When Cs2Li3GaSe4 (space group Ibam) is calculated with r2SCAN+rVV10, the c-axis hole effective mass is 1.1 m_0, the hole effective mass along the a axis is 2.5 m_0 and the effective hole mass parallel to b is 5.0 m_0.
We ran r2SCAN+rVV10 on C12H8INO2 (space group Fdd2) and found that its c-axis hole effective mass is 0.61 m_0 and its hole effective mass along the a axis is 1.6 m_0.
We ran r²SCAN on K2ErIO6 (space group R-3m) and found that its hole effective mass in the ab plane is 3.4 m_0.
When MgFe2Mo2O8Cl2 (space group C2/m) is calculated with r2SCAN+U, the hole effective mass along the a axis is 4.0 m_0, the effective hole mass parallel to b is 5.6 m_0 and the c-axis hole effective mass is 50 m_0.
We ran r2SCAN+rVV10 on BaAg2Se2 (space group C2/c) and found that its hole effective mass at 5° from [101] is 0.46 m_0, its effective hole mass parallel to b is 2.5 m_0 and its hole effective mass at 20° from [10−1] is 2.6 m_0.
When Bi3InSe6 (space group Cmc2_1) is calculated with r2SCAN+rVV10, the hole effective mass along the a axis is 1.1 m_0, the c-axis hole effective mass is 1.9 m_0 and the effective hole mass parallel to b is 4.7 m_0.
We ran r2SCAN+U+rVV10 on CdMnSnCl6 (space group P-31c) and found that its hole effective mass in the ab plane is 1.3 m_0 and its c-axis hole effective mass is 0.83 m_0.
We ran r2SCAN+rVV10 on Na2AgPbCl8 (space group P-1) and found that its hole effective mass at 2° from [1−10] is 4.7 m_0 and its hole effective mass at 11° from [11−1] is 38 m_0.